- TiN(111), with a full layer of O in the places of the next N, and H on one O in three, carrying the product of O-H* + CoCp(CO)2 → O-Co(CO)2* + CpH, reaction Co(CO)2* + H2 → CoH(CO)2* + H* (with that H on an atom that held the fragment), 0.93 nm² supercell: optB88-vdW//r²SCAN+rVV10 (remark: not checked against measurements; the precursor's own reaction is doubtful) ETS relative to the separated reactants 0.41 eV, ΔE, separated reactants → adsorbed products 0.38 eV
- amorphous HfO2 with 6.7 OH/nm², reaction HfCl4 → HfCl3* + Cl* at a full inhibitor layer of 1,2-ethanedithiol (bound by ethanedithiol + OH* → C2H5S2* + H2O; 3.3 per nm²), 1.19 nm² supercell: optB88-vdW//r²SCAN+rVV10 (remark: not checked against measurements; one patch of a glass that a learned potential made) ETS relative to the separated reactants -0.24 eV, ETS − EIS, with the adsorbed state as initial state (IS) 0.96 eV, ΔETS = ETS(with inhibitor) − ETS(without inhibitor), best site on each surface 1.76 eV, ΔE, separated reactants → adsorbed products -0.62 eV
- α-cristobalite SiO2(101) surface with a single-silanol density of 4.9 nm⁻², reaction O-[C3H9Si]* + HfCl4 → O-HfCl3* + [C3H9Si]Cl at a full inhibitor layer of (dimethylamino)trimethylsilane (bound by SiMe3(NMe2) + H* → SiC3H9* + C2H7N; 2.5 per nm²), less one molecule per cell,, 1.63 nm² supercell: ωB97M-V//r²SCAN+rVV10 (remark: not checked against measurements) ETS relative to the separated reactants 0.77 eV, ETS − EIS, with the adsorbed state as initial state (IS) 2.00 eV, ΔE, separated reactants → adsorbed products -0.91 eV, ΔE_rxn (separated reactants → separated products) -0.23 eV
- clean Cu(111), reaction [C8H20NSi]* + Ru(EtCp)2 → EtCp* + [C8H20NSi]Ru(EtCp)* (Ru(EtCp)2 = bis(ethylcyclopentadienyl)ruthenium) at a full inhibitor layer of butyl(dimethylamino)dimethylsilane (bound by SiMe2(nBu)(NMe2) → SiC8H20N* + ½ H2; 1.3 per nm²), less one molecule per cell,, 1.48 nm² supercell: rev-vdW-DF2//r²SCAN+rVV10 (remark: not checked against measurements; from a constrained structure, not a true saddle) ETS relative to the separated reactants 3.74 eV, ETS − EIS, with the adsorbed state as initial state (IS) 4.68 eV
- hydroxylated hexagonal La2O3(0001), with 10.0 OH per nm², reaction O-H* + Hf(NMe2)4 → O-Hf(NMe2)3* + HNMe2 (Hf(NMe2)4 = tetrakis(dimethylamido)hafnium) at a full inhibitor layer of butanethiol (bound by BuSH + OH* → C4H9S* + H2O; 5.8 per nm²), 1.20 nm² cell: ωB97M-V//r²SCAN+rVV10 (remark: not checked against measurements; from a constrained structure, not a true saddle; the slab has a lower form; the surface has many forms, and lower ones may exist) ETS relative to the separated reactants 10.09 eV, ETS − EIS, with the adsorbed state as initial state (IS) 10.79 eV, ΔETS = ETS(with inhibitor) − ETS(without inhibitor), best site on each surface 11.75 eV
- clean Ru(0001), reaction Ru(tmm)(CO)3 → Ru(tmm)(CO)2* + CO* (Ru(tmm)(CO)3 = tricarbonyl(trimethylenemethane)ruthenium) at a full inhibitor layer of p-toluidine (bound by toluidine → C7H8N* + ½ H2; 1.9 per nm²), less one molecule per cell,, 1.57 nm² supercell: optB88-vdW//r²SCAN+rVV10 (remark: not checked against measurements; an unconfirmed saddle) ETS relative to the separated reactants -2.73 eV, ETS − EIS, with the adsorbed state as initial state (IS) 0.47 eV, ΔETS = ETS(with inhibitor) − ETS(without inhibitor), best site on each surface 0.42 eV
- bare W(110), reaction Hf(MeCp)2Me(OMe) → C14H19HfO* + H* (by C-H scission; Hf(MeCp)2Me(OMe) = methoxo(methyl)bis(methylcyclopentadienyl)hafnium) at a full inhibitor layer of butanethiol (bound by BuSH → C4H9S* + ½ H2; 6.1 per nm²), 1.48 nm² cell: r²SCAN+rVV10 (remark: not checked against measurements; from a constrained structure, not a true saddle) ETS relative to the separated reactants 6.84 eV, ETS − EIS, with the adsorbed state as initial state (IS) 7.41 eV, ΔETS = ETS(with inhibitor) − ETS(without inhibitor), best site on each surface 9.78 eV
- hydroxylated rutile SnO2(110), with 4.7 terminal OH and 4.7 bridging OH per nm², reaction O-H* + Ru(tmm)(CO)3 → O-Ru(CO)3(tmm·H)* (Ru(tmm)(CO)3 = tricarbonyl(trimethylenemethane)ruthenium) at a full inhibitor layer of (dimethylamino)trimethylsilane (bound by SiMe3(NMe2) + H* → SiC3H9* + C2H7N; 2.3 per nm²), less one molecule per cell,, 1.29 nm² supercell: optB88-vdW//r²SCAN+rVV10 (remark: not checked against measurements; sensitive to the slab's thickness) ETS relative to the separated reactants 0.47 eV, ETS − EIS, with the adsorbed state as initial state (IS) 1.35 eV, ΔETS = ETS(with inhibitor) − ETS(without inhibitor), best site on each surface -0.05 eV, ΔE, separated reactants → adsorbed products -0.80 eV
- clean Ir(111), reaction Hf(NMe2)4 → C8H23HfN4* + H* (by C-H scission; Hf(NMe2)4 = tetrakis(dimethylamido)hafnium) at a full inhibitor layer of aniline (bound by aniline → aniline*; 1.3 per nm²), less one molecule per cell,, 1.59 nm² supercell: rev-vdW-DF2//r²SCAN+rVV10 (remark: not checked against measurements) ETS relative to the separated reactants -1.91 eV, ETS − EIS, with the adsorbed state as initial state (IS) 0.55 eV, ΔETS = ETS(with inhibitor) − ETS(without inhibitor), best site on each surface 0.67 eV, ΔE, separated reactants → adsorbed products -2.79 eV
- dimerized Si(100)-(2×1) slab bearing one NH2 per dimer along one side of the row and one H per dimer along the other, reaction Si-H* + MoCl5 → Si-Cl* + MoHCl4, 1.18 nm² supercell: r²SCAN+rVV10 (remark: this method missed its lab check on barriers) ETS relative to the separated reactants -0.61 eV
- bare Co(0001), reaction [C4H7O]* + MoO2Cl2 → Cl* + [C4H7O]MoO2Cl* at a full inhibitor layer of butanal (bound by butanal → C4H7O* + ½ H2; 6.1 per nm²), less one molecule per cell,, 1.47 nm² cell: rev-vdW-DF2//r²SCAN+rVV10 (remark: not checked against measurements; the reference layer relaxed to a lower form; the top may be a constrained point on the way into the layer) ETS relative to the separated reactants -0.22 eV
- clean Mo(110), reaction [C6H13S]* + MoO2Cl2 → Cl* + [C6H13S]MoO2Cl* at a full inhibitor layer of hexanethiol (bound by HexSH → C6H13S* + ½ H2; 5.9 per nm²), 1.54 nm² supercell: optB88-vdW//r²SCAN+rVV10 (remark: not checked against measurements; other bonds change too; the top may be a constrained point on the way into the layer) ETS relative to the separated reactants 1.90 eV